DFT results

With PBEsol+U, we obtain for ordered Cd0.5Zn0.5S (R3m, #160) a computed smallest direct gap of 1.319 eV.

With optB88-vdW, we obtain for CaO2 (I4/mmm) a computed smallest direct gap of 2.721 eV.

Calculations on Ba2SeI2 (Ibam) with HSE06@PBE yield a computed smallest direct gap of 3.522 eV.

With HSE06@PBE, we obtain for Hf3ZrO8 (P-42m) (-3% uniaxial strain along [001]) a computed smallest direct gap of 6.167 eV.

With HSEsol, we obtain for Al2GaInN4 (P-4m2, #115) a computed smallest direct gap of 2.775 eV.

With HSE06@PBE, we obtain for pyrargyrite silver thioantimonite (R3c, #161) (under biaxial strain of -1.2% in the (0001) plane) a computed smallest direct gap of 1.466 eV.

Calculations on AlGaIn4P6 (Pm, #6) with r2SCAN+rVV10 yield a computed smallest direct gap of 1.214 eV.

With rev-vdW-DF2, we obtain for HfO6Pb2Sn (P4mm, #99) (under biaxial strain of +0.5% in the (001) plane) a computed smallest direct gap of 2.520 eV.